SeZn, lithium interstitial (Liᵢ) by r2SCAN meta-GGA → Bader charge on Li for defect charge state q = +1 0.87 e
fluorinated (1̄11)-oriented slab of monoclinic HfO₂ with 18.3 × 10¹⁴ fluorine atoms per cm², reaction Hf* + 4 F* + 4 Hacac(g) → Hf vacancy + Hf(acac)4(g) + 4 HF(g) at a top Hf atom (originally bonded to already come out onto the surface, 6.3 Å from its site, and has 6 F), reconstructed surface, 1.31 nm² cell by r2SCAN+rVV10 (remark: this method missed its lab check on which materials etch; the surface has many rebuilt forms, and lower ones may exist; the surface is metastable, as it has a lower form) → overall reaction energy per removed atom 2.81 eV